Computed values

Calculations on orthorhombic LaAu<sub>2</sub>Zn (Cmcm, No. 63) with r2SCAN yield an electrons per atom (filled shells, Zn 3d) of 10 and a band centre from the Fermi level (filled shells, Zn 3d) of -7.56 eV.

Calculations on orthorhombic Cs<sub>2</sub>Li<sub>3</sub>GaSe<sub>4</sub> (Ibam, No. 72) with r²SCAN+rVV10 yield a mean Bader charge (Cs) of 0.79 e, a mean Bader charge (Li) of 0.88 e, a mean Bader charge (Ga) of 1.03 e and a mean Bader charge (Se) of -1.31 e.

With r2SCAN, we obtain for tetragonal Ti<sub>5</sub>Si<sub>2</sub>As (I4/mcm, No. 140) a states at the Fermi level of 0.85 per eV per atom.

Calculations on layered antiperovskite Na<sub>4</sub>OI<sub>2</sub> with r2SCAN yield a quadrupole coupling size (I) of 2.16 MHz and a highest NQR line (I) of 0.647 MHz.

Calculations on CsScNpSe5 (Cmcm) with r²SCAN+rVV10 yield a formation energy of -1.60 eV per atom.

Calculations on Ca3Ag2Sn4 (C2/m) with r2SCAN yield a field gradient Vzz (Ag) of 0.75 ×10²¹ V/m² and a field gradient's asymmetry (Ag) of 0.31.

With r2SCAN, we obtain for tetragonal Ca<sub>2</sub>LaSbN (P4/mmm, No. 123) a permittivity at 633 nm (ε1) of 4.5 and a permittivity at 633 nm (ε2) of 1.7.

Calculations on triclinic NaCmCl<sub>4</sub> (P-1, No. 2) with r²SCAN+rVV10 yield a formation energy of -2.45 eV per atom.

With r²SCAN shifted to the HSE06 gap, we obtain for triclinic KRhHF<sub>6</sub> (P1, No. 1) a refractive index at 589 nm (at 44° from c) of 1.58, a refractive index at 589 nm (at 48° from b) of 1.68 and a refractive index at 589 nm (at 46° from c) of 1.76.

With r2SCAN, we obtain for the 189Os Mössbauer spectrum of trigonal RbFeOsO<sub>6</sub> (P312, No. 149) an isomer shift against a source of ¹⁸⁹Ir (Os) of -2.62 mm/s.

With r2SCAN, we obtain for tetragonal WPd<sub>5</sub>Au<sub>4</sub> (P4/mmm, No. 123) a mean Bader charge (W) of 0.82 e, a mean Bader charge (Pd) of -0.09 e and a mean Bader charge (Au) of -0.10 e.

With r2SCAN, we obtain for CaAg3Zn (I4mm) a permittivity at 633 nm (ε1) of -16 and a permittivity at 633 nm (ε2) of 9.2.